SevenNet-l3i5 (machine-learned potential) predicts that the (100) face of D022 titanium trialuminide (7.6-Å-thick slab) has a surface energy of 1.53 J/m².
PBE gives monoclinic InGa2Al2As5 [Cm] a lattice constant a of 21.41 Å, a lattice constant b of 4.120 Å, a lattice constant c of 5.826 Å, a density of 4.585 g/cm³, a mean distance to the nearest neighbour of 2.499 Å and a β of the conventional cell of 105.7 °.
PET-MAD-S 1.6+D3(BJ) (machine-learned potential) gives monoclinic Bi3SbTe6 [Cm] a volume of 34.5 Å³ per atom.
PBEsol predicts that hexagonal La2O2S [P-3m1] has a lattice constant a of 4.020 Å and a lattice constant c of 6.876 Å. Measurements on it find a = 4.051, c = 6.943 Å (A-type rare earth oxide).
SCAN gives a slab cut parallel to the (101) plane of lithium magnesium nitride (about 12 Å thick, with silver in place of the outermost lithium) an electron affinity of 2.89 eV.
r2SCAN predicts that the (001) face of rutile hafnium(IV) oxide (6.4-Å-thick slab) has a calculated smallest direct gap of 4.938 eV. Experiment gives bulk HfO2 (phase not stated) a smallest direct gap of 5.9 eV.
vdW-DF-cx predicts that beta-anhydrous magnesium chloride has a shear modulus (Hill average) of 13.20 GPa, a Young's modulus (Hill average) of 32.40 GPa, an elastic constant C11 of 66.17 GPa, an elastic constant C12 of 14.88 GPa, an elastic constant C13 of 6.05 GPa and an elastic constant C33 of 21.09 GPa.
PBEsol gives β-MgPd3 [Pm-3m] a volume of 14.9 Å³ per atom.
PBE0 predicts that tetragonal SiGeC2 [P-4m2] has a calculated band gap of 3.17 eV.
HSE06@PBE gives a freestanding sheet of monoclinic WMoS4 [Pm] (2-layer slab) (remark: doubtful) an ionization energy of 5.55 eV.
r2SCAN gives a neutral As-on-In antisite defect (site 1 of 2) in orthorhombic In3GaP2As2 [Amm2] (32-atom supercell) a net spin moment of the cell of 0.001 μB and a largest spin moment on one atom of 0.000 μB.
PBEsol gives an Al-on-Cd substitution in antiperovskite Ni3CdC (on 1 of 8 sublattice sites) a lattice constant a of 3.801 Å, a mean distance from the doped site to its 12 nearest neighbours of 2.567 Å and a change in volume per atom of -0.825 %.